We ran DFT-r2SCAN on an In atom (bonded to 6 O; 2.79 Å from the defect) at interstitial H (charge +1; as a hydroxyl; nearest metals In at 2.7 Å, Zn at 2.8 Å, In at 2.8 Å, In at 3.1 Å and In at 3.1 Å) in a-InGaZnO₄ model prepared by cooling at 270 K/ps (remark: such values missed their lab check, which had only other elements; a learned potential made the glass; includes a lasting rearrangement of the glass) and found that its quadrupole coupling C_Q of ¹¹⁵In is -141 MHz and its field-gradient asymmetry η is 0.42.